DFT results

| formula | symmetry | case | theory | mean atomic volume [Å³/atom] |
|---|---|---|---|---|
| NaIr2B2 | I4/mmm, tetragonal | - | r2SCAN | 16 |
| Ag2HgGeSe2S2 | P1 | no spin | r2SCAN | 25 |
| InSb3Te6 | P21/m | - | HSE06+D3 | 31 |
| Sr15PtTi16O48 | I4mm, tetragonal | - | r2SCAN | 12 |